DFT results

With r2SCAN+rVV10, we obtain for the tetragonal SrTiO₃(001) surface with TiO₂ termination, bare to begin with, plus 14.9 adsorbed HCl per nm² (1.21 nm² surface cell) (remark: a rebuilt layer, which a real surface needn't reach; from a provisional projection) a pre-modification ⟨ICOHP(Sr–O)⟩ over unbroken backbonds of outward-displaced surface Sr coordinated by 1 added Cl of -0.58 eV and an average ICOHP(Sr–O) after modification over the back bonds that remain intact for a lifted surface Sr bound to 1 added Cl of -0.76 eV.
With LAK on r2SCAN geometries, we obtain for an O atom (bonded to 1 Ga and 3 Zn; 2.79 Å from the defect) at an O vacancy with one H 2.2 Å away (charge -1; as H on metal; the missing O was bonded to 2 Ga and 1 Zn; the metals nearest to the vacant site are Ga at 1.6 Å, Ga at 1.6 Å, Zn at 2.1 Å, Ga at 3.2 Å and Zn at 3.4 Å) in non-crystalline InGaZnO₄ formed by cooling at 3 kelvin per picosecond (remark: such values missed their lab check; a learned potential made the glass; metals trap two of the electrons, and in HSE06 such forms are almost never as stable as charge +1) an electric quadrupole coupling constant C_Q of the O-17 nucleus of 2.14 MHz.
With r2SCAN with semicore states, we obtain for a Zn atom (bonded to 4 O at 1.90 to 2.10 Å) in amorphous In-Ga-Zn oxide (In:Ga:Zn = 2:1:2) (defect-free, quenched sample 5) (remark: such values missed their lab check; a learned potential made the glass) a ⁶⁷Zn NQCC (C_Q) of 21.8 MHz.
With r2SCAN ΔSCF on r2SCAN+rVV10 geometries, we obtain for a Si atom (bonded to 3 O and C, and to N of the surface) of intact adsorbed Si(nPr)(OMe)3 on clean TiN(100) (adsorbed at a surface density of 0.56 × 10¹⁴ per cm²) (remark: its lab check passed, but had no case like this; the hole is probably overscreened in this small cell) a Si 2p3/2 core-level binding energy (CLBE, Fermi-level reference, aligned to one measured peak) of 102.70 eV.
Calculations on diffusion of the pair of substitutional Co and a vacancy on Cu sites along the (112)[1-10] symmetric tilt grain boundary in θ-CuAl2 with RPBE (remark: not checked against measurements; a path might leave an antisite behind; a lower path may exist) yield an energy barrier to migration along [1-10] of 2.41 eV, an energy barrier to migration along [11-1] of 2.41 eV, a migration barrier along the easiest direction, referenced to bulk of 0.54 eV and a migration barrier in the easiest direction minus the bulk's, plus the segregation energy of -0.52 eV.
With HSE06 ΔSCF on r2SCAN+rVV10 geometries, we obtain for a surface Hf atom (bonded to 6 O, and to N of the adsorbate; 1.5 Å below the adsorbate-free surface's top heavy atom) beside the adsorbed product of the step O-W(NtBu)2(NMe2)* + H2O → O-W(NtBu)2(OH)* + HNMe2 (earlier: W(NtBu)2(NMe2)2 binds at O-H and loses NMe2 as HNMe2) on surface-hydroxylated m-HfO₂(-111) (2.3 OH_t and 2.3 OH_br per nm²) (adsorbed at a surface density of 0.76 × 10¹⁴ per cm²) (remark: its lab check passed, but had no case like this; its calibration, in a metal, may not carry over; the product may have lower forms; less sure for a transition metal in a compound) a binding energy E_b of the hafnium 4f7/2 level with respect to the vacuum level of the surface without adsorbates (calibrated to one measured line) of 21.56 eV.
Calculations on an O atom (bonded to 1 Ga and 2 Zn; 3.33 Å from the defect) at an O vacancy with one H 2.1 Å away (charge -1; as H on metal; the missing O was bonded to 1 In, 1 Ga and 1 Zn; the metals nearest to the vacant site are Zn at 1.5 Å, Ga at 1.6 Å, In at 2.4 Å, Ga at 3.1 Å and Zn at 3.3 Å) in amorphous 1:3:2 indium-gallium-zinc oxide with LAK on r2SCAN geometries (remark: such values missed their lab check; a learned potential made the glass; the structure isn't a minimum in HSE06; metals trap two of the electrons, and in HSE06 such forms are almost never as stable as charge +1) yield an electric quadrupole coupling constant C_Q of the O-17 nucleus of 5.13 MHz.
Calculations on an O atom (bonded to 1 Ga and 3 Zn; to 1 Ga and 2 Zn without the defect; 3.49 Å from the defect) at interstitial H (charge -1; as a hydroxyl; nearest metals Zn at 2.4 Å, Zn at 2.5 Å, Zn at 2.5 Å, Zn at 2.6 Å and Ga at 2.8 Å) in amorphous Ga-Zn-O with Ga:Zn = 1:5 with LAK on r2SCAN geometries (remark: such values missed their lab check; a learned potential made the glass; metals trap two of the electrons, and in HSE06 such forms are almost never as stable as charge +1; includes a lasting rearrangement of the glass) yield an electric quadrupole coupling constant C_Q of the O-17 nucleus of -1.75 MHz.
With optB88-vdW on rev-vdW-DF2 geometries, we obtain for an ordered monolayer of the sulfonic acid C10H5F17O3S (R-SO3H → RSO3* + ½ H2, R = 1H,1H,2H,2H-perfluorodecyl) on bare Co(0001) substrate (packing density 3.81 molecules/nm², 2 per supercell) (remark: this kind of calculation missed its lab check; such changes were mostly too negative; noisy by about 0.05 eV) a work function change upon coating of -0.47 eV.
With r²SCAN, we obtain for a Ga atom (bonded to 4 O; 3.21 Å from the defect) at an O vacancy (charge +2; the missing O was bonded to 2 In and 1 Ga; nearest metals In at 2.3 Å, In at 2.3 Å, Ga at 3.2 Å, Ga at 3.3 Å and Ga at 3.3 Å) in amorphous In-Ga-Zn oxide (In:Ga:Zn = 1:1:2) (remark: not checked against measurements; a learned potential made the glass; includes a lasting rearrangement of the glass; without the cell's charged background, about 0.2 eV higher per unit of positive charge; with the core hole its sign may differ) an initial-state Ga 1s core-level binding energy shift relative to the Ga average in the defect-free film of 0.29 eV and an initial-state chemical shift of the Ga 1s XPS binding energy from the same atom's defect-free value of 0.30 eV.
With RPBE//rev-vdW-DF2, we obtain for CHCHNH₂(ads) → CHCHNH(ads) + H(ads) on CoSi₂(110) with mixed Co/Si termination (remark: not checked against measurements) a Δ_rE for separately adsorbed species of -0.39 eV.
Calculations on the aqueous cleavage of the Si-Si bond of SiH2(SiH3)-SiH3 (a cluster model of silicon) by F⁻ (no further explicit waters, etchant at 1 mol/L, associative path) with PBE0-D3(BJ)/SMD//B3LYP-D4 (remark: this method missed its lab check; no saddle was found, so a constrained structure stands in for it; with so few waters the separated reactants lie too high, so the etchant seems too reactive) yield an activation free energy from the separated reactants to the first transition state (Si–F bond formation) at 25 °C of 7.9 kJ mol⁻¹ and a G_rel of the second TS (Si–Si bond rupture, 25 °C, zero at the isolated reactants) of 37.3 kJ mol⁻¹.
Calculations on the transition state for diffusion of O into the Si-terminated NbSi2(10-12) surface (1.0 O atoms/nm², between its most stable site on the surface and that up to 2.15 Å deep) with rev-vdW-DF2 (remark: the saddle leads to a state with a displaced host atom) yield a lower transverse-mode frequency of oxygen in the rigid-lattice approximation of 338 cm^-1 and an upper transverse-mode frequency of oxygen in the rigid-lattice approximation of 672 cm^-1.
Calculations on a Ge dangling bond (backed by three O) with added Br near the interface of GeO2 on Ge(001) (3.6 Å into the amorphous GeO2 from interface 2) with HSE06 (remark: one site in one model) yield a net magnetic moment (spin only) in charge state 0 of 0.00 μ_B, a distance from the Br atom to its nearest bonded neighbor, Ge, in the 0 charge state of 2.226 Å and an IAO charge of the Br atom, charge state 0 of -0.14 e.
Calculations on a surface O atom (bonded to H and Si, and to Al of the adsorbate; donating an H bond to O; level with the adsorbate-free surface's top heavy atom) beside the adsorbed product of the step O-H* + AlMe3 → O-AlMe2* + CH4 on SiO₂(0001) (α-quartz, 9.7 geminal silanols/nm²) (adsorbed at a surface density of 0.70 × 10¹⁴ per cm²) with PBEsol ΔSCF on r2SCAN+rVV10 geometries (remark: its lab check passed, but had no case like this; the product may have lower forms) yield a binding energy E_b of the oxygen 1s level with respect to the vacuum level of the surface without adsorbates (calibrated to one measured line) of 539.22 eV and an oxygen 1s core-electron binding energy shift (ΔCEBE) from the same level in the substrate of 1.24 eV.
With DD-RSH-CAM, we obtain for the Feᵢ defect in sellaite (MgF₂) (remark: a lower state may be missing; the guest may have taken a host atom's site; this method missed its lab check on levels) a ZPL energy for electron capture by the +3 charge state of 7.78 eV, a relaxation energy for electron capture in charge state +3 of 2.31 eV, a luminescence peak if a centre of charge +3 captures an electron radiatively of 5.47 eV and a luminescence band width at 300 K for capture of an electron by the defect with charge +3 of 0.95 eV.